Q: What does HSE give for the (10-10) surface plane of FeCo8Ni3 [P-31m] (slab thickness = 11.1 Å)?
A: The calculated VBM–CBM gap is 0.0 eV.

Q: What does r²SCAN give for VGa2 [Fddd]?
A: The calculated VBM–CBM gap is 0.0 eV.

Task: estimate the HSE06+D3(BJ) result for ordered SnSTe0.75Se0.25 [Pm] (remark: doubtful: it includes the strain energy of another functional's geometry).
Answer: enthalpy of formation -0.4 eV/atom

Q: What does HISS give for the (100) surface plane of Na2ZnSiSe4 [I-4] (slab thickness = 6.7 Å)?
A: The calculated direct band gap is 3.716 eV.